DFT results

formula & space group & system & theory & remark & result \\
\hline
MoSe2 (2H polytype, P63/mmc) containing 6.7×10²⁰ I atoms per cm³ on 2.08% of its Se lattice sites & - & layered crystal in bulk form, ordered neutral dopants, lattice vectors from the r2SCAN+rVV10-relaxed undoped crystal & r²SCAN+rVV10 & not checked against measurements; rough, as the carriers share unlike valleys & mean Δa/a_0 (free cell) 0.163 %; relative change in lattice parameter c on relaxing the cell 0.300 %; stress-free strain perpendicular to c 0.095 %; linear lattice strain per unit dopant concentration 2.43 Å³; computed ΔE_g from dopant-induced strain only 0.013 eV \\
Ni3Si & Pm-3m & Br trapped at a vacancy of Si, Br next to 12 Ni, including the vacancy's formation, Br taken from HBr with release of H2, removed Si referred to the pure element & PBEsol on rescaled r²SCAN geometries & not checked against measurements & solution energy without ZPE correction 5.10 eV; solution energy including r2SCAN zero-point energy 5.10 eV \\
amorphous In-Ga-O with In:Ga = 2:1 & - & O atom (neighbours Ga at 1.84 Å (which has 4 O), Ga at 2.05 Å (5 O), In at 2.21 Å (6 O), In at 2.43 Å (6 O); 2.68 Å from the defect) at an O vacancy (charge 0; the missing O was bonded to 1 In and 2 Ga; nearest metals Ga at 1.5 Å, In at 2.1 Å, Ga at 2.1 Å, In at 3.0 Å and In at 3.5 Å) & r²SCAN ΔSCF & not checked against measurements; a learned potential made the glass & core-electron binding energy shift ΔCEBE of O 1s from the O mean in the defect-free film 0.67 eV \\
monoclinic HfO2 & P21/c, monoclinic & (Ta(Hf) + H(i)) complex, spin-polarized, total moment 0 μB at charge state 0 and 1 μB at charge state -1 & hybrid DFT (HSE06) & such barriers missed their lab check, and real ones can be far lower & classical electron-capture energy barrier from the crossing of the configuration-coordinate curves, initial charge 0 0.01 eV; Marcus activation energy for electron capture by the defect in charge state 0 0.01 eV \\
hydroxylated (101) face of α-cristobalite (SiO2) bearing 4.9 Q³ silanols per nm² & - & etch step (*O)3SiF + HF(g) + H2O(g) → (*O)2SiF2 + *OH + H2O(g) (HF breaking the Si-O back bond, with H2O as the proton's relay; biaxially strained by -4%), cell area 1.50 nm² & r²SCAN+rVV10 & not checked against measurements; a better way to the gas may need less & energy required to desorb the volatile reaction product 0.41 eV \\
gas-phase ion-pair formation e⁻ + BCl2(NMe2) → BCl2⁻ + NMe2⁺ (rearranged) + e⁻ & - & - & B2GP-PLYP-D3(BJ)//ωB97X-D3(BJ) & not checked against measurements & thermodynamic threshold (T = 0 K) 9.85 eV \\
•N=Si2 center near the interface of Si2N2O on Si(001) & - & 4.7 Å into the amorphous Si2N2O from interface 2, total charge 0, reaction: N• + H2 → N-H + H & HISS & one path at one site in one model; the released atom ends up bonded, not free; not checked against measurements & E_FS − E(DB⁰) − E(H2, gas) -0.32 eV \\
zinc blende ZnS & F-43m, cubic & Va(S) defect, charge -2, atom: S with 4 Zn at 2.32 to 2.73 Å, 3.6 Å from the defect & r²SCAN ΔSCF & such values missed their lab check, which had only other elements & S 2p core-level shift relative to the perfect crystal -0.96 eV; initial-state term of ΔE_B(S 2p) (defective minus perfect crystal) -0.87 eV; ΔE_B(S 2p) due to final-state effects (vs. the pristine host) -0.09 eV \\
Al(Me-amd)I2 adsorbate on Al-terminated NiAl(100) & - & Me-amd: N,N'-dimethylacetamidinate & RPBE//rev-vdW-DF2 & the same calculation in rev-vdW-DF2 missed its lab check; a bond is so stretched that an adsorbate may be little more than its pieces & E_ad (negative = bound) -1.42 eV; E_form (ref. Al(s), CH4(g), NH3(g), HI(g), H2(g)) 0.80 eV \\
wurtzite AlN with Mg on 8.33% of the cation sites and Zr on 8.33% of the cation sites & - & (0001) film at +3% biaxial strain, one quasi-random Al40Mg4Zr4N48 cell, uniform polarization reversal through the layered hexagonal structure & HSE06 on r²SCAN+rVV10 geometries & - & computed band gap E_g (at the transition state) 2.8 eV \\
HI adsorbed on Al-terminated RuAl(100) precovered with 5.6 I per nm² & - & 1.07 nm² cell & optB88-vdW//rev-vdW-DF2 & the same calculation in rev-vdW-DF2 missed its lab check on clean surfaces; an adsorbed state may be short-lived; it binds differently on the clean surface & weakening of adsorption relative to the clean surface (positive if weaker) -0.16 eV \\
interstitial H near the interface of SiO2 on relaxed Si0.25Ge0.75(001) & - & 1.8 Å into the Si0.25Ge0.75 from interface 2, bonded to 1 Ge + 1 Si at charge +1, bonded to 1 Si at charge -1 & DFT (r2SCAN) & one site in one model; shallow levels aren't counted & stable charge from the valence band maximum to the conduction band minimum of Si0.25Ge0.75 -1 e \\
clean (10-10) surface of wurtzite ZnO & - & surface Zn atom (bonded to 4 O; 1.1 Å below the adsorbate-free surface's top heavy atom) beside the adsorbed product of the step AlMe2* → AlMe* + Me* (earlier: AlMe3 monomer dissociates at its bond to Me), surface coverage 0.75 nm⁻² & PBEsol ΔSCF on r²SCAN+rVV10 geometries & its lab check passed, but had no case like this; the product may have lower forms & Zn 2p3/2 CLS relative to the substrate component 0.40 eV \\
reaction Ni(dmap)* → Ni* + dmap* on Ni/Si-terminated NiSi(111) precovered with 10.4 O per nm² & - & 1.16 nm² cell, dmap: 1-dimethylamino-2-propoxide & harmonic transition-state theory on r²SCAN+rVV10//rev-vdW-DF2 & the same calculation in rev-vdW-DF2 missed its lab check on clean surfaces' barriers; the surface itself rearranges; the layer rearranges into a lower form than its reference; an adsorbed atom has sunk below the surface; the layer has a lower arrangement that the search missed; the search may have missed a lower arrangement of the layer; may include a further rebuilding of the surface; only an estimate, as no saddle converged; may be too fast, as any rise to the separated fragments isn't counted & log10(k_rev/s⁻¹) at 300 °C, per site at unit coverages -0.9 \\
glassy As2Se3 & - & reaction Se-Se + HCl → Se-Cl + H-Se of one molecule with one Se-Se bond, one 2.35 Å bond taken as representative, with the attacked Se bonded to 1 Se and 1 As and the leaving Se bonded to 1 Se and 1 As at an angle of 103° to the bond & r²SCAN on r²SCAN+rVV10 geometries & barely checked against measurements; a learned potential made the glass; other bonds change too; probably about 0.2 eV too low, to judge by coupled cluster on molecules & energy of the activated complex relative to the free gas and the bare glass 1.69 eV; transition-state energy above the molecule's lowest state beside the bond 1.57 eV \\
4H-SiC & - & (Mg(Si) + Si(C)) complex, on the quasi-cubic site of C and the quasi-cubic site of Si, net spin 0 μB at charge 0 and 1 μB at charge -1 & DD-r²SCAN & such values missed their lab check & Franck–Condon shift d_FC in charge state 0, from the geometry of charge state -1 0.34 eV; Huang–Rhys factor in charge state 0, starting from the geometry of charge state -1 7.1; effective phonon energy ħΩ in charge state 0, along the 0/-1 configuration coordinate 40 meV; Franck–Condon shift d_FC in charge state -1, from the geometry of charge state 0 0.38 eV; Huang–Rhys factor in charge state -1, starting from the geometry of charge state 0 7.6; effective phonon energy ħΩ in charge state -1, along the 0/-1 configuration coordinate 42 meV \\
InGaZnO4 (amorphous, low density, 5.24 g/cm³) & - & O atom (bonded to 1 Ga and 2 Zn; 3.03 Å from the defect) at an O vacancy holding two H (charge 0; as two H on metals; the missing O was bonded to 1 In, 1 Ga and 1 Zn; nearest metals Ga at 1.7 Å, Zn at 2.0 Å, In at 2.6 Å, Zn at 3.0 Å and In at 3.6 Å) & LAK on r²SCAN geometries & such values missed their lab check; a learned potential made the glass; includes a lasting rearrangement of the glass & ¹⁷O C_Q 3.94 MHz \\
model 3 of the SiO2/Si(001) interface & - & O atom (bonded to 2 Si at 1.62 to 1.64 Å with an angle of 140°; 4.1 Å from the defect's centre; 0.6 Å into the amorphous SiO2 from the interface) at a Si vacancy with added H (charge -1; 3.0 Å into the Si from the interface) in a stack & hybrid DFT (HSE06) & one small model of the interface; atoms move off their sites & ground-state O partial charge from intrinsic atomic orbitals -0.90 e \\
bare, unpassivated (100) TiN & - & N atom (in C12H29N3Ta; bonded to 2 C and Ta, and to Ti of the surface) of the adsorbed product of the step Ta(NtBu)(NEt2)3 → Ta(NtBu)(NEt2)2* + NEt2*, surface coverage 0.86 nm⁻² & PBEsol ΔSCF on r²SCAN+rVV10 geometries & its lab check passed, but had no case like this; the product may have lower forms; the hole is probably overscreened in this small cell & N 1s BE (vs. E_F, one-point calibration to experiment) 399.26 eV; N 1s CLS relative to the substrate component 1.82 eV \\
Si2N2O & Cmc21 & Mn on Si's site, charge -2, spin 5/2, about C1 symmetry, nucleus: Si with 1 O at 1.64 Å and 3 N at 1.64 to 1.75 Å, 3.21 Å from the atom with the most spin & hybrid DFT (HSE06) & the isotropic part lacks core polarization & isotropic part of the ²⁹Si hyperfine tensor -3.36 MHz; ²⁹Si dipolar hyperfine coupling T (A∥ = a_iso + 2T) -0.44 MHz \\
diamond cubic Si & Fd-3m & Ga on Si's site next to Se on Si's site, charge 0, spin 1/2, about C3v symmetry, nucleus: Se with 3 Si at 2.49 Å and 1 Ga at 2.63 Å, part of the defect, 2.49 Å from the atom with the most spin & hybrid DFT (HSE06) & probably depends on the cell's size; the isotropic part lacks core polarization; in a test radical the isotropic part was over 25% off the all-electron value & ⁷⁷Se isotropic hyperfine constant a_iso 1311 MHz; anisotropic ⁷⁷Se hyperfine coupling constant b (A∥ = a + 2b) 15.1 MHz \\
hydroxylated α-Al2O3(0001) surface with 15.3 bridging OH groups per nm² & - & band of the bend of OH bonded to two Al and Hf (mixed with the bend of OH bonded to two Al; the higher in wavenumber of 2 such; one mode per cell) at the reacting site before the step O-H* + (O)2HfCl2* → (O)3HfCl* + HCl (earlier: HfCl4 binds at O-H and loses Cl as HCl, then the grafted group loses Cl as HCl to another O-H), 1.4 nm² surface cell & rev-vdW-DF2 & not checked against measurements & out-of-plane IR intensity per cell 0.3 km/mol \\
Si2CN4 & Aea2 & Ir on C's site, with the pure elements as reservoirs & hybrid DFT (HSE06) & a hybrid suits this metal reservoir poorly; not checked against measurements & defect formation energy E^f for a mid-gap Fermi level 4.93 eV; stable charge state q at midgap E_F -1 e; formation energy (charge +1, Fermi level at VBM) 3.61 eV; formation energy (charge 0, Fermi level at VBM) 5.46 eV; formation energy (charge -1, Fermi level at VBM) 7.82 eV; formation energy (charge -2, Fermi level at VBM) 11.98 eV \\
Ru(0001)/β-Si3N4(0001) CSL heterointerface containing Si & - & 1 solute per 1.58 nm², 25:3 surface unit cell match, twist angle 30°, Si3N4 strain 2.6% and 2.6% & RPBE & the same calculation in r2SCAN missed its lab check; an idealized interface, with no sites tried inside the Si3N4; the fracture surfaces are metastable; includes a transfer of charge that parted faces wouldn't have & Rice-Wang ΔW_sep per solute, solute retained on the cleaved Si3N4 surface (< 0 embrittling) 1.28 eV \\
Pt at the Σ7 (21-30)[0001] symmetric tilt grain boundary in hcp Ru & - & substituting for Ru 1.1 Å from the boundary plane, one solute atom per 0.61 nm² & DFT (r2SCAN) & this method missed its lab check & segregation energy ΔE_seg from a bulk Ru substitutional site (negative if bound) -0.18 eV \\
non-crystalline Ga2O3 & - & O atom (neighbours Ga at 1.89 Å (which has 4 O), Ga at 1.91 Å (4 O), Ga at 2.01 Å (5 O); 1.68 Å from the defect) at an O vacancy (charge +2; the missing O was bonded to 3 Ga; nearest metals Ga at 1.6 Å, Ga at 2.0 Å, Ga at 2.1 Å, Ga at 3.6 Å and Ga at 3.6 Å), broadened by 1 eV, energy scale aligned to the experimental peak of ZnO & r²SCAN with a full core hole & not checked against measurements; a learned potential made the glass; includes a lasting rearrangement of the glass & oxygen K-edge photoabsorption cross section at peak 1 of 2 1.17 Mb; cross section at the 2nd of 2 maxima in the O K-edge NEXAFS 0.53 Mb \\
diffusion of the pair of substitutional Ta and a vacancy on Al sites along the Σ3 (112)[1-10] symmetric tilt grain boundary in L12 Al3Sc & - & - & DFT (r2SCAN) & not checked against measurements & point-defect segregation energy from bulk Al3Sc (negative if exothermic) -1.76 eV \\
amorphous In-Ga-O with In:Ga = 1:2 & - & O atom (bonded to 2 In and 1 Ga; 2.78 Å from the defect) at interstitial H (charge -1; as H on metal; nearest metals Ga at 1.5 Å, In at 2.7 Å, Ga at 2.8 Å, Ga at 3.5 Å and Ga at 3.6 Å) & HSE06 on r²SCAN geometries & such values missed their lab check; a learned potential made the glass; usually not the lowest form at this charge; includes a lasting rearrangement of the glass & ¹⁷O C_Q 4.49 MHz \\
Mg-doped, O-deficient tetragonal Hf0.75Zr0.25O2 (P42/nmc) with Mg on 3.12% of cation sites and compensating vacancies on 1.56% of O sites & - & no applied stress, one SQS realization with cell contents Hf23Zr8MgO63 & r²SCAN+rVV10 & - & V/N_cation 33.01 Å³ \\
SiHCl2 adsorbed on Si-terminated IrSi(011) (axes b < a < c) precovered with 2.5 CH2CHCH2 per nm² & - & 1.57 nm² cell & rev-vdW-DF2 & this method missed its lab check on clean surfaces & E_form (ref. HCl(g), SiH4(g), H2(g)) -2.84 eV \\
the gas-phase insertion SiH(CH3)3 + GeH2 → CH3GeH2SiH(CH3)CH3 & - & - & PBE0-D3(BJ)//ωB97X-D3(BJ) & the same calculation in ωB97M-V missed its lab check on activation energies & activation enthalpy ΔH‡ at 298 K for the singlet pathway from isolated reactants 48.9 kJ mol⁻¹ \\
InAl3As4 & P-43m, cubic & Ti(In) defect, chemically ordered alloy & r²SCAN with HSE06 band edges & less sure for a partly filled d or f shell; this method missed its lab check & (0/+1) donor level above the valence band 0.92 eV; (0/+1) donor level below the conduction band 1.23 eV; (−1/0) acceptor level above the valence band 1.66 eV; (−1/0) acceptor level below the conduction band 0.49 eV \\